When dolomite-type BaTiB2O6 is calculated with r²SCAN, the modulus of rigidity is 47.4 GPa and the Young's modulus is 124 GPa.
When Co6LuCe2 (space group #164) (no spin) is calculated with PBE, the modulus of rigidity is 38 GPa and the Young's modulus is 104 GPa.